According to DFT-HSE06, BiBaS2F [P4/nmm] has a calculated smallest direct gap of 1.345 eV and a hole mass (harmonic mean over directions) of 0.265 m_e.
According to HISS+SOC, the (100) surface of HfCs2Cl4Br2 [C2/m] (12.7 Å thick film) has a calculated smallest direct gap of 5.611 eV.
According to DFT (LDA), a sheet of As2O3 [C2] (2 layers) has a hole mass (harmonic mean over directions) of 1.054 m_e.
According to HSE12, a neutral Pd antisite on the Ga site (Pd_Ga) (site 1 of 3) in Ba2Pt3PdGa4 intermetallic [C222] (30-atom supercell) has a density of states within about 0.4 eV of the Fermi level of 0.383 states/eV per atom.
According to DFT-r2SCAN, cobalt nickel germanide (Co6NiGe4) [P3m1] has a density of states within about 0.4 eV of the Fermi level of 0.707 states/eV per atom, a spin polarisation near the Fermi level of -42.98 % and a largest spin moment on one atom of 2.005 μB.
According to DFT-r2SCAN, the (110) surface of ordered PdIn0.5Ga0.5 [P4/mmm] (4.3 Å thick film) has a work function of 4.6 eV.
According to rMS-RPBEl, a W substitutional on Ni (W_Ni) in nickel disilicide (NiSi2) [Fm-3m] (site fraction 1/16) (remark: doubtful) has a density of states within about 0.4 eV of the Fermi level of 0.296 states/eV per atom.
Measurements on bulk CdLi2SiS4 (orthorhombic, Pmn21) find a band gap of 3.76 eV. According to HISS, the (100) surface of CdLi2SiS4 [I-4] (14.0 Å thick film) has a calculated smallest direct gap of 4.271 eV.
At the DFT-PBEsol level, the (11-20) surface of lithium barium copper phosphide (LiBa2CuP2) [P-6m2] (4.3 Å thick film) shows a calculated band gap of 0.5 eV.
At the vdW-DF3-opt1 level, Ag3SbO4 [P-43n] shows a density of states within about 0.4 eV of the Fermi level of 0.400 states/eV per atom.
According to optPBE-vdW, InCuTeS [Cc] has a volume of 27 Å³/atom.
Measurements on Ca2Nb2O7 (phase not stated) find a band gap of 4.3 eV (powder). At the DD-RSH-CAM level, pyrochlore calcium pyroniobate shows a calculated widest gap near the Fermi level of 3.762 eV and a calculated gap between filled and empty levels of 3.762 eV.
At the DFT-r2SCAN level, radium yttrium osmium oxide (Ra2YOsO6) [Fm-3m] (remark: not the ground state) shows a lattice constant a of 8.461 Å.
At the RS-DDH level, a neutral O vacancy (V_O) (site 4 of 5) in yttrium silver tungsten oxide (YAgW2O8) [C2/m] (24-atom supercell) (remark: doubtful) shows a calculated widest gap near the Fermi level of 2.241 eV.
At the DFT-r2SCAN level, Ta4C2SbAs [P-6m2] shows a density of states within about 0.2 eV of the Fermi level of 0.400 states/eV per atom.
According to DFT-PBEsol, neutral F at an interstitial site (F_i) in copper indium aluminum oxide (CuInAl4O8) [F-43m] (28-atom supercell) has a net spin moment of the cell of 1 μB and a largest spin moment on one atom of 0.476 μB.
According to r²SCAN+rVV10, an In substitutional on Ga (In_Ga) in vanadium gallium oxide (VGaO3) [P63/mmc] (site fraction 1/8) has a net spin moment of the cell of 16 μB and a largest spin moment on one atom of 1.725 μB.
According to DFT-HSE06, a neutral O vacancy (site 8 of 8) in Sc3Cd2InO8 [Cm] (28-atom cell, from the pure elements) (remark: doubtful: it includes the strain energy of another functional's geometry) has a defect formation energy of 2.7 eV.
At the DFT-HSE06 level, AlB2P3 [P63mc] shows a calculated widest gap near the Fermi level of 0.833 eV and a calculated gap between filled and empty levels of 0.833 eV.
According to optB88-vdW, Sr2PdAg3Sb4 [P-4m2] has a density of states within about 0.4 eV of the Fermi level of 0.367 states/eV per atom.
At the DFT-HSE06 level, Ca2MnBr6 [C2/m] (remark: doubtful) shows a hole mass (harmonic mean over directions) of 1.049 m_e.
According to MACE-MPA-0 (machine-learned potential), MnBaP2S8 [P-3] has an elastic constant C44 of 15.68 GPa, a Poisson's ratio (Hill average) of 0.213, a longitudinal speed of sound in a polycrystal of 4.049 km/s, a transverse speed of sound in a polycrystal of 2.445 km/s and an elastic Debye temperature of 287.0 K.
According to DFT-HSE06, a neutral Al vacancy (V_Al) (site 2 of 2) in scandium aluminum nitride (Sc4Al3N7) [C2/m] (42-atom supercell, referenced to the pure elements) (remark: doubtful: it includes the strain energy of another functional's geometry) has a defect formation energy of 9.6 eV.
At the vdW-DF level, a neutral O vacancy (Vac_O) (2-fold site) in V2MnBaK2O8 [P-3m1] (28-atom supercell) shows a net spin moment of the cell of 10 μB and a largest spin moment on one atom of 4.441 μB.